PBEsol ΔSCF on r²SCAN+rVV10 geometries run on a-Al₂O₃ functionalized with OH at 7.2 groups/nm², surface Al atom (bonded to 4 O, and to N of the adsorbate; 1.0 Å below the adsorbate-free surface's top heavy atom) beside intact adsorbed Ta(NMe2)5, adsorbate coverage of 0.45 per nm² (remark: its lab check passed, but had no case like this; one small patch, and a learned potential made the glass; the surface is metastable, as it has a lower form; partly dissociated, with a bond stretched by over 18%; at best metastable, as a reacted form is lower; a bond of the surface opens) finished: Al 2p3/2 binding energy shift relative to the substrate peak = 0.16 eV
PBEsol ΔSCF on r²SCAN+rVV10 geometries run on pristine AlN (101̄0) facet, surface Al atom (bonded to 3 N, and to O of the adsorbate; level with the adsorbate-free surface's top heavy atom; Al-N 1.78 to 1.91 Å, Al-adsorbate O 1.82 Å) beside intact adsorbed Mo(CO)6, adsorbate coverage of 1.08 per nm² (remark: its lab check passed, but had no case like this; a bond of the surface opens) finished: Al 2p3/2 binding energy shift relative to the substrate peak = 0.05 eV